LaV3O6 (#173) was studied in r2SCAN+U, where its energy of formation equals -2.81 eV per atom.

CaMnIrO6 (#163) was studied in r2SCAN, where its energy of formation equals -1.80 eV per atom.

LaVP2 (P4/nmm) was studied in r2SCAN+rVV10, where its energy of formation equals -1.19 eV per atom.

Within r2SCAN, BaTaAg (#164) is found to have an energy of formation of 0.14 eV per atom.

NiIn2O5 (#148) was studied in r2SCAN+U, where its energy of formation equals -1.38 eV per atom.

NiScRhO5 (#158) was studied in r2SCAN+U, where its energy of formation equals -1.81 eV per atom.

Sc2SnSiSe6 (#2) was studied in r2SCAN+rVV10, where its energy of formation equals -1.21 eV per atom.

Within r2SCAN+rVV10, WCu3As4 (#10) is found to have an energy of formation of 0.00 eV per atom.

Ho8Ir24B5 (#166) was studied in r2SCAN, where its energy of formation equals -0.78 eV per atom.

Mg4Ni2GeO8 (#139) was studied in r2SCAN+U, where its energy of formation equals -2.38 eV per atom.

MnPdGe2 (#36) was studied in r2SCAN, where its energy of formation equals -0.25 eV per atom.

YBiIrSe5 (#11) was studied in r2SCAN+rVV10, where its energy of formation equals -0.92 eV per atom.

Within r2SCANh, I2O5 (P21/c) is found to have an energy of formation of -0.17 eV per atom. As measured, it has a formation enthalpy of -158.1 kJ/mol (298 K).

Within r2SCAN, BaIn2Ge2As2 (#166) is found to have an energy of formation of -0.54 eV per atom.

Within r2SCAN+rVV10, BaMgSn2Se6 (#15) is found to have an energy of formation of -1.02 eV per atom.

BiCu4O4 (#123) was studied in r2SCAN+rVV10, where its energy of formation equals -0.75 eV per atom.